Calculated properties

r2SCAN ΔSCF predicts that a Ga atom (with a share of the trapped electrons; neighbours O at 1.84, 1.90 and 1.99 Å; nearest metal Zn at 2.51 Å; 1.69 Å from the defect) at an O vacancy (charge 0; the missing O was bonded to 1 In, 1 Ga and 2 Zn; nearest metals Ga at 1.7 Å, Zn at 1.8 Å, Zn at 2.3 Å, In at 2.4 Å and Zn at 3.2 Å) in InGaZnO4 (amorphous) (remark: not checked against measurements; a learned potential made the glass) has a core-electron binding energy shift ΔCEBE of Ga 2p from the Ga mean in the defect-free film of -0.92 eV.